According to r2SCAN, the (110) surface of FePt4Pd4 (I4/mmm) (5.8 Å film) has a mean NN distance of 2.671 Å, a slab thickness between the outermost nuclei of 3.804 Å and a minimum atomic pair distance r_min of 2.663 Å.
According to PBEsol, a (100) film of Ta3WMo2 (about 9 Å thick (on the ordered crystal's own axes), with Cr for the outermost Mo) has a mean NN distance of 2.639 Å, a vertical height h between the lowest and highest atoms of 6.858 Å and a first-neighbor distance from a substitutional site to the film's host atoms of 2.511 Å.
According to PBEsol, the (11-20) surface of CrTi2MoN4 (P3m1) (5.6 Å film) has a mean NN distance of 1.967 Å, a slab thickness between the outermost nuclei of 4.113 Å and a minimum atomic pair distance r_min of 1.872 Å.
According to HSE06, NaRuBi2O6 (001) (P2_1/c) (film 4.0 angstroms in thickness) (remark: not the ground state) has a mean NN distance of 2.031 Å, a slab thickness between the outermost nuclei of 3.394 Å and a minimum atomic pair distance r_min of 1.899 Å.
According to PBEsol, a slab model of the (110) surface of Ir2Co (t_film ≈ 9 Å, surface ∥ parent {100}_cubic, outermost Co → Rh) has a mean NN distance of 2.569 Å, a vertical height h between the lowest and highest atoms of 7.546 Å and a first-neighbor distance from a substitutional site to the film's host atoms of 2.579 Å.
At the PBEsol level, Cu2In2Sb (010) (C2/m) (film 11.5 angstroms in thickness) shows a mean NN distance of 2.527 Å, a slab thickness between the outermost nuclei of 9.341 Å and a minimum atomic pair distance r_min of 2.341 Å.
At the r2SCAN+rVV10 level, a two-dimensional structure of silicon sesquitelluride (Si2Te3) (P-31m) (1L) shows a mean NN distance of 2.532 Å, a vertical height h between the lowest and highest atoms of 3.635 Å and an a of 6.770 Å.
According to r2SCAN, Fe5CoNi4 (101) (P4/m) (film 8.9 angstroms in thickness) has a mean NN distance of 2.408 Å, a slab thickness between the outermost nuclei of 7.989 Å and a minimum atomic pair distance r_min of 2.356 Å.
According to PBEsol, a slab model of the (11-20) surface of MgCu2Se2 (film thickness ~8 Å, plane indexed on the ordered lattice, Te replacing the outermost Se atoms) has a mean NN distance of 2.463 Å, a vertical height h between the lowest and highest atoms of 6.759 Å and a first-neighbor distance from a substitutional site to the film's host atoms of 2.530 Å.
At the r2SCAN level, TaSnSe2 (11-20) (P-6m2) (film 6.8 angstroms in thickness) shows a mean NN distance of 2.628 Å, a slab thickness between the outermost nuclei of 5.463 Å and a minimum atomic pair distance r_min of 2.478 Å.
According to r2SCAN, the (100) face of rubidium calcium trichloride (RbCaCl3) (I4/mcm) (film 11.0 angstroms in thickness) has a mean NN distance of 2.804 Å, a slab thickness between the outermost nuclei of 10.13 Å and a minimum atomic pair distance r_min of 2.599 Å.
According to r2SCAN, SrAuIn (010) (Pnma) (film 4.7 angstroms in thickness) has a mean NN distance of 2.884 Å, a slab thickness between the outermost nuclei of 2.898 Å and a minimum atomic pair distance r_min of 2.759 Å.